compound  case  theory  remark  result
wurtzite Al0.67Sc0.33N with In on 12.5% of the cation sites  stress-free, one quasi-random Al26Sc16In6N48 cell, single domain  r2SCAN  not checked against measurements  e33 2.24 C m⁻²; e31 -0.67 C m⁻²; e15 -0.25 C m⁻²; clamped-film piezoelectric coefficient e31,f -2.00 C m⁻²
wurtzite AlN with La on 16.7% of the cation sites  (0001) film at 0% biaxial strain, one quasi-random Al40La8N48 cell, single domain  PBEsol  not checked against measurements  e33 1.32 C m⁻²; e31 -0.64 C m⁻²; e15 -0.59 C m⁻²; clamped-film piezoelectric coefficient e31,f -1.12 C m⁻²
polar o-Hf0.5Zr0.5O2 with 6.25% of the cations replaced by Er and 1.56% of the O sites left vacant as compensation  (001) thin film under +2% epitaxial strain, equal biaxial, one Hf15Zr15Er2O63 SQS supercell, single-domain, Cartesian 1 along the longest lattice vector of the polar cell, 3 along +P with fluorite as the zero of polarization  r2SCAN  not checked against measurements  e33 -1.91 C m⁻²; e31 -3.10 C m⁻²; e32 -1.95 C m⁻²; e15 -0.59 C m⁻²; e24 0.42 C m⁻²
polar o-HfO2 with 6.25% of the cations replaced by Nd and 1.56% of the O sites left vacant as compensation  (111) thin film under -2% epitaxial strain, equal biaxial, one Hf30Nd2O63 SQS supercell, single-domain, Cartesian 1 along the longest lattice vector of the polar cell, 3 along +P with fluorite as the zero of polarization  r2SCAN+rVV10  not checked against measurements  e33 -1.58 C m⁻²; e31 -1.09 C m⁻²; e32 -1.56 C m⁻²; e15 -0.06 C m⁻²; e24 0.65 C m⁻²
w-GaN:B with B at 4.17% of cation sites  (0001) film, 0% epitaxial strain, one Ga46B2N48 SQS supercell, single-domain state  LDA  not checked against measurements  e33 0.78 C m⁻²; e31 -0.45 C m⁻²; e15 -0.30 C m⁻²; clamped-film piezoelectric coefficient e31,f -0.64 C m⁻²
wurtzite Al0.75Sc0.25N with B on 8.33% of the cation sites  (0001) film at +2% biaxial strain, one quasi-random Al32Sc12B4N48 cell, single domain  LDA  not checked against measurements  e33 3.24 C m⁻²; e31 -0.58 C m⁻²; e15 -0.14 C m⁻²; clamped-film piezoelectric coefficient e31,f -2.85 C m⁻²
Zr-substituted wurtzite AlN (cation-site fraction 6.25%) with compensating cation vacancies (cation-site fraction 2.08%)  (0001) film, +1% epitaxial strain, one Al44Zr3N48 SQS supercell, single-domain state  r2SCAN+rVV10  not checked against measurements  e33 2.25 C m⁻²; e31 -0.56 C m⁻²; e15 -0.22 C m⁻²; clamped-film piezoelectric coefficient e31,f -1.41 C m⁻²
w-AlN:Sc with Sc at 27.1% of cation sites  zero pressure, one Al35Sc13N48 SQS, single-domain state  HSE06  -  e33 2.26 C m⁻²; e31 -0.71 C m⁻²; e15 -0.26 C m⁻²; clamped-film piezoelectric coefficient e31,f -1.95 C m⁻²
Pca21-phase Hf0.5Zr0.5O2 with silicon on 6.25% of its cation sites and charge-uncompensated vacancies on 1.56% of its O sites  mechanically free, single Hf15Zr15Si2O63 SQS, monodomain, long axis as 1, polarization as 3, sign of P taken from the fluorite reference  HSE06  not checked against measurements; the polar phase is strongly distorted  e33 -1.86 C m⁻²; e31 -2.42 C m⁻²; e32 -1.54 C m⁻²; e15 -0.48 C m⁻²; e24 0.48 C m⁻²
polar o-HfO2 with 6.25% of the cations replaced by La and 1.56% of the O sites left vacant as compensation  (001) thin film under +1% epitaxial strain, equal biaxial, one Hf30La2O63 SQS supercell, single-domain, Cartesian 1 along the longest lattice vector of the polar cell, 3 along +P with fluorite as the zero of polarization  PBEsol  not checked against measurements  e33 -1.68 C m⁻²; e31 -2.14 C m⁻²; e32 -1.59 C m⁻²; e15 -0.46 C m⁻²; e24 0.51 C m⁻²
Sn-alloyed polar Pca2₁ Hf0.5Zr0.5O2 with Sn on 6.25% of cation sites  (001) thin film under 0% epitaxial strain, equal biaxial, one Hf15Zr15Sn2O64 SQS supercell, single-domain, Cartesian 1 along the longest lattice vector of the polar cell, 3 along +P with fluorite as the zero of polarization  LDA  not checked against measurements  e33 -1.77 C m⁻²; e31 -1.58 C m⁻²; e32 -1.60 C m⁻²; e15 -0.23 C m⁻²; e24 0.66 C m⁻²
wurtzite AlN with Mg on 8.33% of the cation sites and Hf on 8.33% of the cation sites  (0001) film at +3% biaxial strain, one quasi-random Al40Mg4Hf4N48 cell, single domain  LDA  not checked against measurements  e33 3.06 C m⁻²; e31 -0.62 C m⁻²; e15 -0.15 C m⁻²; clamped-film piezoelectric coefficient e31,f -2.54 C m⁻²